trigonal La13 Nd6 O28 (P-3m1, No. 164) by r²SCAN -> crystallographic density Dx 6.80 g/cm^3, E_compound − E_competing phases 46 meV per atom
triclinic Ba16 Cr1 F48 V7 (P-1, No. 2) by r²SCAN+U -> crystallographic density Dx 4.73 g/cm^3, E_compound − E_competing phases 45 meV per atom
Cs3BiO (Cm) by r²SCAN+rVV10 -> crystallographic density Dx 5.19 g/cm^3, E_compound − E_competing phases 25 meV per atom, cohesive energy 2.53 eV atom⁻¹
Na8Al6HSi6O26F (P1) by r²SCAN -> crystallographic density Dx 2.38 g/cm^3, E_compound − E_competing phases 17 meV per atom, cohesive energy 5.62 eV atom⁻¹
Zr3SnO8 (P-4m2) by r²SCAN -> crystallographic density Dx 5.06 g/cm^3, E_compound − E_competing phases 68 meV per atom, cohesive energy 6.79 eV atom⁻¹
trigonal O6 Rb1 Ru2 (P-31m, No. 162) by r²SCAN -> crystallographic density Dx 4.40 g/cm^3, E_compound − E_competing phases 30 meV per atom, cohesive energy 4.57 eV atom⁻¹, Fermi-level density of states 0.19 per eV per atom
Ir3Si (I4/mcm) by r²SCAN -> crystallographic density Dx 18.31 g/cm^3, E_compound − E_competing phases 29 meV per atom, cohesive energy 6.91 eV atom⁻¹, Fermi-level density of states 0.58 per eV per atom; vs experimental value: density = 18.511 g/cm³ (X-ray)
tetragonal Ge1 O6 Sr2 Zr1 (I4/m, No. 87) by r²SCAN -> crystallographic density Dx 5.82 g/cm^3, E_compound − E_competing phases 3 meV per atom, cohesive energy 6.07 eV atom⁻¹
Li3Hf2ZrIr3Si3 (P3m1) by r²SCAN -> crystallographic density Dx 10.70 g/cm^3, E_compound − E_competing phases 4 meV per atom, cohesive energy 5.75 eV atom⁻¹
orthorhombic Hf1 O3 Rb2 (Cmcm, No. 63) by r²SCAN -> crystallographic density Dx 5.69 g/cm^3, E_compound − E_competing phases -50 meV per atom, cohesive energy 5.43 eV atom⁻¹
hexagonal N2 Sc1 Ti1 (P6_3/mmc, No. 194) by r²SCAN -> crystallographic density Dx 4.85 g/cm^3, E_compound − E_competing phases 97 meV per atom, cohesive energy 6.53 eV atom⁻¹, Fermi-level density of states 0.28 per eV per atom
ScHf3N5 (Cm) by r²SCAN -> crystallographic density Dx 9.37 g/cm^3, E_compound − E_competing phases 43 meV per atom, cohesive energy 7.17 eV atom⁻¹
TlGeAsO6 (P321) by r²SCAN+rVV10 -> crystallographic density Dx 7.71 g/cm^3, E_compound − E_competing phases 57 meV per atom, cohesive energy 4.31 eV atom⁻¹
La5Tl2 (Pnma) by r²SCAN -> crystallographic density Dx 7.61 g/cm^3, E_compound − E_competing phases 10 meV per atom, cohesive energy 3.77 eV atom⁻¹, Fermi-level density of states 0.81 per eV per atom
orthorhombic Ag3 F6 Sr1 (Cmmm, No. 65) by r²SCAN -> crystallographic density Dx 5.18 g/cm^3, E_compound − E_competing phases 57 meV per atom, cohesive energy 3.65 eV atom⁻¹
AcRhAsO (P4/nmm) by PBEsol -> crystallographic density Dx 9.24 g/cm^3, Fermi-level density of states 0.59 per eV per atom